Calculated properties

DFT-r2SCAN gives MgGeTeO6 (P42nm, #102) a Debye average elastic wave velocity (vm) of 4.96 km/s, a longitudinal sound velocity along the fastest direction of 8.80 km/s, a minimum acoustic velocity v_min over all propagation directions of 3.18 km/s, a polycrystalline acoustic impedance of 45.2 MRayl and a minimum lattice thermal conductivity at 300 K (Cahill model) of 1.48 W/(m K).
DFT-r2SCAN predicts that Ti2ScB2N2 (P63/mmc, #194) (spin-orbit: if heavy) has a r2SCAN electron-phonon resistivity at 300 K in the lowest-resistivity direction, including any SOC correction of 30.83 micro-ohm cm, a ratio of worst-direction to best-direction resistivity in r2SCAN, after any SOC correction of 1.35, a phonon contribution to the electrical resistivity at 77 K (Ziman formula) of 1.40 micro-ohm cm, a (1/ρ)(dρ/dT) of the phonon-limited resistivity at 300 K in r2SCAN with any SOC correction of 0.491 % per K, an electron transport relaxation time τtr at 300 K (Drude model, r2SCAN, incl. any SOC correction) of 10.7 fs and a plasma energy ħω_p calculated with r2SCAN, including any SOC shift of 3.69 eV.
Boltzmann equation in r2SCAN+rVV10 predicts that In2GeS (I-42d, #122) has a relative coherence contribution to the lattice thermal conductivity at 300 K (BTE, r2SCAN) of 1.48 %, a lattice thermal conductivity anisotropy ratio κ_max/κ_min at 300 K (BTE, r2SCAN) of 1.08, a lowest directional κL at 300 K (r2SCAN, phonon BTE) of 7.91 W/(m K), an average phonon linewidth-to-frequency ratio at 300 K from the Boltzmann transport equation with r2SCAN of 0.88 % and a mean phonon thermal conductivity κph at 300 K calculated using r2SCAN with van der Waals corrections of 8.34 W/(m K).
r2SCAN+rVV10 predicts that the (110) surface of WYB4 (Pbam, #55) has an E_surf of 2.97 J/m².
G0W0@r2SCAN gives SnTe2 (P-3m1, #164) a G0W0 electron lifetime at 2 eV of 3.4 fs, a mean free path for inelastic scattering of 2 eV electrons at the G0W0 level of 1.5 nm, a mean free path for inelastic scattering of 5 eV electrons at the G0W0 level of 1.9 nm, a hot-hole lifetime at 2 eV (G0W0) of 2.4 fs and a G0W0 hole inelastic mean free path at 2 eV of 1.5 nm.
DFT-r2SCAN predicts that BiIn2Te (P4/mmm, #123) has a ρ of 7.74 g/cc, a ΔE vs. competing phases of 79 meV atom⁻¹, a cohesion energy of 2.54 eV atom⁻¹ and a total density of states (TDOS) at EF of 0.37 per eV per atom.
DFT-r2SCAN predicts that SnLi4C4 (P-3m1, #164) has a ρ of 2.42 g/cc, a ΔE vs. competing phases of 57 meV atom⁻¹, a cohesion energy of 4.61 eV atom⁻¹ and a total density of states (TDOS) at EF of 0.16 per eV per atom.
r2SCAN+rVV10 gives Cs2ScReC6N6 (Fm-3m, #225) a shear modulus of 19 GPa and a modulus of elasticity in tension of 52 GPa.
HSE06, on the structure from r2SCAN predicts that Y2IrO6 (P21/c) has an electronic dielectric constant of 5.13.
DFT-r2SCAN gives MoVCuO6 (C2, #5) an enthalpy of formation of -1.95 eV atom⁻¹.
DFT-r2SCAN gives Lu3SiSe2 (Immm) a ρ of 8.62 g/cc, a cohesion energy of 5.37 eV atom⁻¹ and a total density of states (TDOS) at EF of 0.257 per eV per atom.
r2SCAN+rVV10 gives the (110) surface of HgIn6Te4 (P-1) an E_surf of 0.40 J/m².
DFT-r2SCAN predicts that the (0001) surface of CoReTb (P3m1, #156) has an E_surf of 1.75 J/m².
DFT-HSE06 gives CuB3SeS3 (C2/m, #12) a calculated VBM–CBM gap of 2.33 eV.
r2SCAN+U gives Ge2WO6 (P42/mnm, #136) a calculated VBM–CBM gap of 1.45 eV.
r2SCAN+U gives Ag2Ni3Mn3FePdP6O24 (C2, #5) a largest atomic magnetic moment of 4.29 μB, a magnetization of 0.00 T and a ferromagnetic stabilization energy relative to the lowest competing magnetic order of -7.5 meV per magnetic atom.
r2SCAN+rVV10 predicts that BiY2Te3 (P-4m2, #115) has a mean atomic volume of 29.3 Å3/atom.
r2SCAN, Reuss's bound at 300 K predicts that SnZrO4 (Pmmm, #47) has a Reuss bulk modulus KR at 300 K (r2SCAN) of 198.9 GPa.
r2SCAN+rVV10 predicts that CuTlSe4 (P21/c, #14) has an enthalpy of formation of -0.18 eV atom⁻¹.
DFT-r2SCAN gives Fe2Ga3N5 (I-4m2) a largest atomic magnetic moment of 3.29 μB, a magnetization of 0.00 T and a ferromagnetic stabilization energy relative to the lowest competing magnetic order of -679 meV per magnetic atom.
DFT-PBEsol gives AlZn2Cu (P4mm, #99) an enthalpy of formation of -0.04 eV atom⁻¹.
DD-r2SCANH with spin-orbit coupling predicts that ordered Sn0.25Ge0.5Si0.25 (I-42d, #122) has a difference between the lowest direct and fundamental band gaps (E_dir − Eg) in DD-r2SCANH of 0.11 eV.
r2SCAN+rVV10 gives the (110) surface of AlNaK2H2F4 (I4/mmm, #139) an E_surf of 0.55 J/m².
r2SCAN+U predicts that CuCsO (Cmcm, #63) (temperature: 300) has a maximum directional κL at 300 K from the r2SCAN+U phonon Boltzmann transport equation of 2.27 W/(m K), a r2SCAN+U BTE mean phonon thermal conductivity at 300 K neglecting phonon-isotope scattering of 1.41 W/(m K), a r2SCAN+U BTE 4ph share of heat-carrying phonon scattering at T = 300 K of 18.0 %, a thermal-conductivity-weighted median phonon mean free path Λ50 at 300 K (Boltzmann transport, r2SCAN with Hubbard U) of 6.4 nm, a lattice thermal conductivity along the a axis at 300 K from the Boltzmann transport equation with r2SCAN+U of 1.14 W/(m K) and a lattice thermal conductivity along the b axis at 300 K (BTE, r2SCAN+U) of 0.80 W/(m K).
r2SCAN+rVV10, with HSE06's ε∞ gives Sr2EuP2O8 (R-3m, #166) a highest zone-centre phonon wavenumber with the longitudinal-optical (LO) correction of 1151 cm⁻¹ and a combined spectral width of the hyperbolic regions of 217 cm⁻¹.
DFT-r2SCAN gives rock-salt ScS (Fm-3m, #225) a logarithmic average phonon frequency ω_log in r2SCAN of 16.0 meV, a clean-limit London penetration depth (r2SCAN) of 40 nm, a clean-limit coherence length (r2SCAN) of 62 nm, a relative width of the superconducting gap distribution on the Fermi surface (r2SCAN functional) of 54 %, an electron–phonon coupling constant times mean square phonon energy in r2SCAN of 327 meV² and a defect-free depairing current density jdp of 99 MA/cm².
Boltzmann transport at a constant relaxation time (r2SCAN's bands fitted to HSE06's, with spin-orbit coupling) gives ordered Cs0.5Rb0.5CaH3 (Fm-3m, #225) (temperature: 600, bands: hse06, doping: 21) a S (p-type, 10²¹ cm⁻³, 600 K, constant τ) of 186 μV/K, a conductivity mass for p-type doping of 10²¹ cm⁻³ at 600 K of 2.33 m₀, a complexity factor Nv*K* for p-type doping of 10²¹ carriers/cm³ at 600 K of 2.5, a p-type PF_max (600 K, τ = 10 fs) of 42.0 μW/(cm K²), a doping-optimized p-type power factor along the most favorable axis at 600 K for a 10 fs scattering time of 42.0 μW/(cm K²) and a best-to-worst-axis S²σ ratio at 600 K, at the hole concentration that maximizes the best-axis S²σ of 1.0.
Meep, on r2SCAN with the gap of HSE06 gives Ti2InO5 (C2/m, #12) (gap: HSE06, wavelength: 250, period: 100, width: 30, height: 150) a wire-grid polarizer extinction ratio at 250 nm of 33.8 dB and a WGP transmittance at 250 nm of 44 %.
DFT-r2SCAN predicts that Ba6Rb12O (R-3, #148) (remark: the magnetic order is undecided) has a largest atomic magnetic moment of 0.12 μB, a magnetization of 0.04 T and a Fermi-level spin polarization magnitude of 9 %.
DFT-HSE06 predicts that Ag3Sn2Si3P6 (I-43m) has a calculated minimum direct band gap of 0.51 eV and a calculated energy gap including spin-orbit interaction of 0.46 eV.
DFT-r2SCAN gives Ta6CsS8 (P-6, #174) a logarithmic average phonon frequency ω_log in r2SCAN of 10.2 meV, a clean-limit London penetration depth (r2SCAN) of 105 nm, a clean-limit coherence length (r2SCAN) of 589 nm, a relative width of the superconducting gap distribution on the Fermi surface (r2SCAN functional) of 93 % and an electron–phonon coupling constant times mean square phonon energy in r2SCAN of 99 meV².
r2SCAN+rVV10 predicts that the (111) surface of CsTlBr3 (Fm-3m) has an ionization energy of 5.05 eV.